DFT results

crystal & symmetry & case & functional & remark & result \\
\hline
Cu (copper) & Fm-3m & unsupported (111) film with a thickness of 1.86 nm, made, 9 atomic layers, with 9 N atoms/nm² adsorbed in an ordered layer on the top face & r²SCAN & this method missed its lab check on elements' work functions; the adsorbed layer is unstable against desorbing as molecules & (Φ$_{top}$ + Φ$_{bottom}$)/2 5.75 eV \\
N-covered Ir(111) at a coverage of 3.9 N atoms/nm², starting from the clean surface & - & 0.76 nm² cell & rev-vdW-DF2//r²SCAN+rVV10 & r2SCAN+rVV10 missed its lab check on level shifts & work function Φ 5.97 eV; shift in work function (ΔΦ) caused by the surface modification 0.20 eV \\
N-covered Ru(0001) at a coverage of 15.9 N atoms/nm², starting from the clean surface & - & 0.76 nm² cell & rev-vdW-DF2//r²SCAN+rVV10 & a rebuilt layer, which a real surface needn't reach; r2SCAN+rVV10 missed its lab check on level shifts & work function Φ 5.77 eV; shift in work function (ΔΦ) caused by the surface modification 0.54 eV \\
adlayer of Cp on Si-terminated C54-TiSi2(111) & - & 1.82 nm² cell & rev-vdW-DF2 & a forced packing, past saturation & eΦ at an adsorbate coverage of 6.6 per nm² 4.02 eV; mean atoms-in-molecules (Bader) net charge per adsorbate at 6.6 per square nanometre -0.62 e \\